First-principles data

crystal; space group; functional; result
PtCuGa2; P-1; r²SCAN; "NN Cu–Ga separation 2.50 Å; NN Pt–Ga separation 2.51 Å"
Ca2In9Sn; P4/mmm, #123; r²SCAN; "real part ε_1 of the complex permittivity for 633 nm light -32; imaginary permittivity ε″ at 633 nm 17"